{"compound": "CoNiSi4", "space_group": "R-3m", "system": "uniaxial [0001] strain of +3%", "method": "PBEsol", "remark": "doubtful", "uniaxial tensile stress (negative in compression) [GPa]": 6.995}
{"compound": "wurtzite zinc telluride", "space_group": "P63mc", "system": "uniaxial [0001] strain of -1%", "method": "PBEsol", "remark": "doubtful", "uniaxial tensile stress (negative in compression) [GPa]": -1.033}
{"compound": "Au4InBi", "space_group": "R3", "system": "+3% [0001] uniaxial strain, lateral dimensions fixed", "method": "LDA", "uniaxial tensile stress (negative in compression) [GPa]": 4.188}
{"compound": "copper gallium selenide (CuGaSe2)", "space_group": "P4/mmm", "system": "uniaxial [001] strain of +1.5%", "method": "PBEsol", "remark": "doubtful", "uniaxial tensile stress (negative in compression) [GPa]": 2.244}
{"compound": "aluminium titanate (Al2TiO5)", "space_group": "Cmc21", "system": "+3% [010] uniaxial strain, lateral dimensions fixed", "method": "PBEsol", "uniaxial tensile stress (negative in compression) [GPa]": 9.628}
{"compound": "GaAlO3", "space_group": "R3c", "system": "-3% [0001] uniaxial strain, lateral dimensions fixed", "method": "PBE", "remark": "doubtful", "uniaxial tensile stress (negative in compression) [GPa]": -11.60}
{"compound": "CoNiCu2", "space_group": "Pmm2", "system": "+1% uniaxial strain along [100]", "method": "PBE", "remark": "doubtful", "uniaxial tensile stress (negative in compression) [GPa]": 1.788}
{"compound": "willemite-II silicon nitride", "space_group": "I-43d", "system": "+2.4% [001] uniaxial strain, lateral dimensions fixed", "method": "PBE", "uniaxial tensile stress (negative in compression) [GPa]": 8.713}